First-principles data

* glassy Ge–As–Te–S (6 at.% Ge, 44 at.% As, 37 at.% Te and 13 at.% S): r2SCAN with HSE06's shift (remark: a learned potential made the glass; this method failed a lab check: Tauc gap, between like materials) computed optical band gap (Tauc) 0.846 eV
* melt-quenched amorphous Fe–Ni–B (84 at.% Fe, 6 at.% Ni and 10 at.% B): DFT (r2SCAN) (remark: a learned potential made the glass) mass density ρ_m 7.567 g/cm3, average atomic coordination 12.4, average bond distance 2.526 Å, energy of formation from the elements 0.0794 eV per atom
* glassy Ge–Sb–Te–S (10 at.% Ge, 7 at.% Sb, 70 at.% Te and 13 at.% S): r2SCAN+rVV10 (remark: a learned potential made the glass) mass density ρ_m 5.303 g/cm3, Young's modulus 19.9 GPa, average atomic coordination 2.42, average bond distance 2.694 Å, energy of formation from the elements 0.0226 eV per atom
* glassy ZrTiBiAlOx (Zr:Ti:Bi:Al = 49:31:15:5): r2SCAN+rVV10 (remark: a learned potential made the glass) mass density ρ_m 5.487 g/cm3, Young's modulus 113 GPa, average cation coordination 5.97, average bond distance 2.094 Å, energy of formation from the elements -3.22 eV per atom
* melt-quenched amorphous Fe–Co–Cr–B (38 at.% Fe, 27 at.% Co, 7 at.% Cr and 28 at.% B): DFT (r2SCAN) (remark: a learned potential made the glass) mass density ρ_m 7.450 g/cm3, average atomic coordination 12.0, average bond distance 2.402 Å, energy of formation from the elements 0.00759 eV per atom
* glassy AlSiOx (Al:Si = 59:41): DFT (r2SCAN) (remark: a learned potential made the glass) static dielectric constant ε_0 6.33
* glassy Si–Te (28 at.% Si and 72 at.% Te): r2SCAN+rVV10 (remark: a learned potential made the glass) mass density ρ_m 4.546 g/cm3, Young's modulus 15.3 GPa, average atomic coordination 2.57, energy of formation from the elements 0.0227 eV per atom
* amorphous Ge13Si7S80: hybrid DFT (HSE06) (remark: a learned potential made the glass) computed band gap E_g excluding band-tail states 3.37 eV
* amorphous Ta58Ti42 oxide: r2SCAN with HSE06's shift (remark: a learned potential made the glass) computed optical band gap (Tauc) 4.28 eV, RI at 633 nm 2.222
* glassy SiC (atomic ratio Si:C = 21:79, density 2.554 g/cm³): r2SCAN+rVV10 (remark: a learned potential made the glass) Young's modulus 247 GPa, average atomic coordination 3.42, average bond distance 1.667 Å, energy of formation from the elements 0.530 eV per atom, p 0.58 GPa
* amorphous As5Se70Te25: r2SCAN+rVV10 (remark: a learned potential made the glass) mass density ρ_m 4.671 g/cm3, Young's modulus 13.1 GPa, average atomic coordination 2.10, average bond distance 2.493 Å, energy of formation from the elements 0.0901 eV per atom
* amorphous Ta58Bi27Zr15 oxide: r2SCAN with HSE06's shift (remark: a learned potential made the glass) computed optical band gap (Tauc) 4.34 eV, RI at 633 nm 2.135